First-principles data

KVO3 (Pbcm), temperature: 300 by Boltzmann equation in r2SCAN+rVV10 => average κ_lat (r2SCAN+vdW, 300 K) 1.54 W m-1 K-1, smallest principal value of the lattice thermal conductivity tensor at 300 K from the Boltzmann transport equation with r²SCAN 0.95 W m-1 K-1, max/min LTC anisotropy at 300 K (DFT-r2SCAN + BTE) 2.25, ⟨Γ/ω⟩ (phonon BTE, r2SCAN, 300 K) 6.82 %, fractional contribution of intermode tunnelling to κph at T = 300 K from the phonon Boltzmann equation in r2SCAN 24.21 %
orthorhombic CsRbInSb2 (Pnma), temperature: 300 by Boltzmann equation in r2SCAN+rVV10 => average κ_lat (r2SCAN+vdW, 300 K) 0.22 W m-1 K-1, smallest principal value of the lattice thermal conductivity tensor at 300 K from the Boltzmann transport equation with r²SCAN 0.19 W m-1 K-1, max/min LTC anisotropy at 300 K (DFT-r2SCAN + BTE) 1.25, ⟨Γ/ω⟩ (phonon BTE, r2SCAN, 300 K) 5.06 %, fractional contribution of intermode tunnelling to κph at T = 300 K from the phonon Boltzmann equation in r2SCAN 46.94 %
rhombohedral ZnSi2S (R3m), temperature: 300 by Boltzmann equation in r2SCAN+rVV10 => average κ_lat (r2SCAN+vdW, 300 K) 21.3 W m-1 K-1, smallest principal value of the lattice thermal conductivity tensor at 300 K from the Boltzmann transport equation with r²SCAN 18.59 W m-1 K-1, max/min LTC anisotropy at 300 K (DFT-r2SCAN + BTE) 1.21, ⟨Γ/ω⟩ (phonon BTE, r2SCAN, 300 K) 0.86 %, fractional contribution of intermode tunnelling to κph at T = 300 K from the phonon Boltzmann equation in r2SCAN 0.38 %
Cd6InSb4I3 (R3), temperature: 300 by Boltzmann equation in r2SCAN+rVV10 => average κ_lat (r2SCAN+vdW, 300 K) 0.64 W m-1 K-1, smallest principal value of the lattice thermal conductivity tensor at 300 K from the Boltzmann transport equation with r²SCAN 0.61 W m-1 K-1, max/min LTC anisotropy at 300 K (DFT-r2SCAN + BTE) 1.07, ⟨Γ/ω⟩ (phonon BTE, r2SCAN, 300 K) 6.17 %, fractional contribution of intermode tunnelling to κph at T = 300 K from the phonon Boltzmann equation in r2SCAN 23.23 %
CsKSb (Pnma), temperature: 300 by Boltzmann equation in r2SCAN+rVV10 => average κ_lat (r2SCAN+vdW, 300 K) 0.39 W m-1 K-1, smallest principal value of the lattice thermal conductivity tensor at 300 K from the Boltzmann transport equation with r²SCAN 0.28 W m-1 K-1, max/min LTC anisotropy at 300 K (DFT-r2SCAN + BTE) 1.69, ⟨Γ/ω⟩ (phonon BTE, r2SCAN, 300 K) 4.64 %, fractional contribution of intermode tunnelling to κph at T = 300 K from the phonon Boltzmann equation in r2SCAN 25.90 %
Be5Te4Se (Imm2), temperature: 300 by Boltzmann equation in r2SCAN+rVV10 => average κ_lat (r2SCAN+vdW, 300 K) 40.4 W m-1 K-1, smallest principal value of the lattice thermal conductivity tensor at 300 K from the Boltzmann transport equation with r²SCAN 32.81 W m-1 K-1, max/min LTC anisotropy at 300 K (DFT-r2SCAN + BTE) 1.54, ⟨Γ/ω⟩ (phonon BTE, r2SCAN, 300 K) 0.27 %, fractional contribution of intermode tunnelling to κph at T = 300 K from the phonon Boltzmann equation in r2SCAN 0.50 %
monoclinic Ge2OsTe2 (P21/c), temperature: 300 by Boltzmann equation in r2SCAN+rVV10 => average κ_lat (r2SCAN+vdW, 300 K) 10.5 W m-1 K-1, smallest principal value of the lattice thermal conductivity tensor at 300 K from the Boltzmann transport equation with r²SCAN 9.82 W m-1 K-1, max/min LTC anisotropy at 300 K (DFT-r2SCAN + BTE) 1.12, ⟨Γ/ω⟩ (phonon BTE, r2SCAN, 300 K) 0.40 %, fractional contribution of intermode tunnelling to κph at T = 300 K from the phonon Boltzmann equation in r2SCAN 1.00 %
Zn3InPSe3 (R3m), temperature: 300 by Boltzmann equation in r2SCAN+rVV10 => average κ_lat (r2SCAN+vdW, 300 K) 13.6 W m-1 K-1, smallest principal value of the lattice thermal conductivity tensor at 300 K from the Boltzmann transport equation with r²SCAN 11.73 W m-1 K-1, max/min LTC anisotropy at 300 K (DFT-r2SCAN + BTE) 1.24, ⟨Γ/ω⟩ (phonon BTE, r2SCAN, 300 K) 0.91 %, fractional contribution of intermode tunnelling to κph at T = 300 K from the phonon Boltzmann equation in r2SCAN 1.48 %